CH2C(O)O adsorbed on the Ir (211) facet
functional: optB88-vdW//rev-vdW-DF2
remark: the same calculation in rev-vdW-DF2 missed its lab check
reaction energy to form it from the gases CH4, H2O and H2: 1.63 eV

bare Ru(0001), Cl atom (bonded to Si, and to Ru of the surface) of intact adsorbed SiCl2, coverage 0.99 per nm²
functional: r²SCAN ΔSCF on r²SCAN+rVV10 geometries
remark: not checked against measurements; at best metastable, as a reacted form is lower
ΔBE(Cl 2p3/2) vs. Cl bonded to Si in SiCl2(g) (adsorbate-free surface work function Φ added): -2.35 eV
Cl 2p3/2 XPS shift due to initial-state effects, relative to Si-bound Cl in SiCl2 vapor, after adding the work function of the surface without adsorbate: 0.53 eV
Cl 2p3/2 core-level shift minus its initial-state part, both relative to Cl bonded to Si in gas-phase SiCl2 and with the adsorbate-free surface work function added: -2.88 eV

OH-terminated amorphous Al2O3 (7.2 OH nm⁻²), reaction C6H15OSi* + H* → C6H16OSi at a full inhibitor layer of butyl(dimethylamino)dimethylsilane (bound by SiMe2(nBu)(NMe2) + H* → SiC6H15* + C2H7N; 2.7 per nm²), 1.11 nm² cell
functional: optB88-vdW//r²SCAN+rVV10
remark: r2SCAN+rVV10 missed its lab check on layers' densities and losses; one patch of a glass that a learned potential made; the slab has a lower form
activation energy (E_act): 0.36 eV
reaction energy to the adsorbed products: 0.20 eV
overall reaction energy to the desorbed, non-interacting products: 1.64 eV
energy of desorption of the volatile product: 1.44 eV

Cl⁻ formation from gaseous CrOCl by electron-induced ion-pair dissociation, leaving CrO⁺
functional: ωB97M-V//ωB97X-D3(BJ)
remark: not checked against measurements
0 K thermochemical threshold energy: 8.78 eV

orthorhombic MoB, axes c < a < b
functional: PBEsol + Boltzmann transport with electron-phonon scattering
remark: the same calculation in r2SCAN missed its lab check on Hall coefficients for a constant mean free path
ordinary R_H at 295 K (H ∥ a, low-field limit, negative if electron-like): -0.732 ×10⁻¹⁰ m³/C
normal Hall coefficient at 295 K (low field along b, negative for n-type conduction): -0.756 ×10⁻¹⁰ m³/C
295 K low-field ordinary Hall coefficient (B along c, electrons negative, holes positive): -1.82 ×10⁻¹⁰ m³/C
orientationally averaged weak-field ordinary Hall coefficient at 295 K: -1.10 ×10⁻¹⁰ m³/C
phonon-limited Hall mobility at 295 K from direction-averaged transport coefficients: 9.1 cm² V⁻¹ s⁻¹

diamond-cubic Ge (Fd-3m), As on Ge's site, charge +1, no free-carrier scattering, 1e20 defects/cm³
functional: PBEsol (partly with r²SCAN force constants) + T-matrix and Boltzmann transport
remark: the same calculation in r2SCAN missed its lab check on dopants that give free carriers; the host's gap nearly or wholly closes in this functional
lattice contribution to the thermal conductivity at 200 K: 75.6 W/m·K
lattice contribution to the thermal conductivity at 400 K: 35.0 W/m·K
lattice contribution to the thermal conductivity at 600 K: 21.9 W/m·K

abstraction InCl3(g) + SiH3(g) → InCl2(g) + SiH3Cl(g)
functional: CCSD(T)//ωB97X-D3(BJ)
Δ_rH(298 K): -89.4 kJ/mol

Si2ON2 (Cmc21), Ce replacing Si
functional: r²SCAN with HSE06 band edges + a polaron self-interaction correction
remark: less sure for a partly filled d or f shell; the host's gap may be too narrow; not checked against measurements
trap level E_t − E_v (+/0): 0.90 eV
trap depth E_c − E_t (+/0): 5.72 eV

substitutional fluorine impurity (F_O) in low-density (4.75 g cm⁻³) amorphous InGaZnO4, at an O site originally bonded to Zn at 1.95 Å, Zn at 2.00 Å, Zn at 2.05 Å, In at 2.06 Å
functional: HSE06 (relaxed in HSE06)
remark: a learned potential made the glass; not checked against measurements; one site in one model
trap depth E_c − E_t (+/−): -0.85 eV

clean copper (111) surface, reaction Co(CO)3(NO) → Co(CO)2(NO)* + CO*, 0.88 nm² cell
functional: rev-vdW-DF2//r²SCAN+rVV10
remark: not checked against measurements
reaction energy from the separated reactants to the adsorbed products: -1.15 eV

bare RuAl (110) substrate, C atom (bonded to 3 H and N; one of 6 alike) of intact adsorbed HfCp(NMe2)3, coverage 1.00 per nm²
functional: r²SCAN on r²SCAN+rVV10 geometries
remark: partly dissociated, with a bond stretched by over 18%; at best metastable, as a reacted form is lower
ground-state partial charge on C from Bader analysis: 0.30 e
atoms-in-molecules (AIM) charge on C with the core vacancy present and its charge counted: -0.81 e
adsorbate's uptake of Bader electrons in response to core ionisation (overstates the charge transfer): 0.60
max–min spread in initial-state C 1s chemical shifts among like atoms: 0.76 eV

3C-SiC, W replacing C, charge +4, W relaxed off the site, like an interstitial beside a vacancy, no free-carrier scattering, 1e20 defects/cm³
functional: r²SCAN + T-matrix and Boltzmann transport
remark: this method missed its lab check on dopants that give free carriers; the defect's scattering is probably a little low; may not be converged in the phonon mesh
phonon thermal conductivity at 300 K with mean free paths limited to 20 nm by boundary scattering: 22.4 W/m·K
phonon thermal conductivity at 300 K with mean free paths limited to 100 nm by boundary scattering: 37.2 W/m·K
phonon thermal conductivity at 300 K with mean free paths limited to 1000 nm by boundary scattering: 49.0 W/m·K

C2H4 adsorbed on Mo(110)
functional: detailed balance with unit sticking on RPBE//rev-vdW-DF2
remark: the same calculation in rev-vdW-DF2 missed its lab check on binding energies
desorption rate constant at 200 °C, log10(k/s⁻¹): 6.8
desorption rate constant at 300 °C, log10(k/s⁻¹): 8.5
desorption rate constant at 400 °C, log10(k/s⁻¹): 9.7

freestanding monolayer h-BN with Al substituted at the N site
functional: dielectric-dependent range-separated hybrid r²SCAN
remark: a further charge may be stable
stable charge state at midgap Fermi level: 0.00 e
q_max (stable charge states): 1 e
lowest accessible stable charge state q: -1 e

an extra Ta atom in amorphous Ti42C17N41, relaxed from the largest voids, mean over sites
functional: RPBE on r²SCAN geometries
remark: not checked against measurements; a learned potential made the glass
E_sol vs. bulk Ta: -0.08 eV

Ru at the coincidence interface of Cu(111) with N-terminated WC-type TaN(0001), one solute atom per 0.66 nm², matched at 4:3 surface cells, rotated by 30°, TaN strained by -0.6% and -0.6%
functional: r²SCAN
remark: this method missed its lab check; an idealized interface, with no sites tried inside the TaN; the fracture surfaces are metastable
Δ(2γ_int) per solute atom in the Rice-Wang model, solute on the Cu fracture surface (negative = embrittling): 0.40 eV
change in the Griffith work of interfacial separation due to the solute (solute on the Cu fracture surface): 0.10 J/m2